## Pb3Zn2S3Se2 (Cm)
DFT (PBE) results
CBM effective mass: 0.47 m₀